{"formula": "Rb2Au2ThSe4", "sg": "No. 12", "xc": "r2SCAN+rVV10", "occupied Th 5f band centre relative to the VBM [eV]": -1.84, "selenium 4p occupation number per atom": 4.7, "occupied Se 4p band centre relative to the VBM [eV]": -2.88}
{"formula": "Rb2InGaBr6", "sg": "No. 225", "xc": "r2SCAN+rVV10", "occupied Ga 4s band centre relative to the VBM [eV]": -3.59, "gallium 4p occupation number per atom": 1.2, "bromine 4p occupation number per atom": 5.5, "occupied Br 4p band centre relative to the VBM [eV]": -2.87}